DFT results

When a surface Hf atom (bonded to 6 O, and to N of the adsorbate; 2.9 Å below the adsorbate-free surface's top heavy atom) beside intact adsorbed Mo(NMe2)4 on amorphous HfO2 with 6.7 OH per nm² (coverage 0.84 per nm²) is calculated with r2SCAN ΔSCF on r2SCAN+rVV10 geometries (remark: its lab check passed, but had no case like this; one small patch, and a learned potential made the glass; a lower magnetic state wasn't used; its calibration, in a metal, may not carry over; at best metastable, as a reacted form is lower; less sure, as electrons probably drifted into a level that the hole pulls down; less sure for a transition metal in a compound), the Hf 4f7/2 binding energy (referenced to the vacuum level of the adsorbate-free surface, calibrated to one measured line) is 20.74 eV.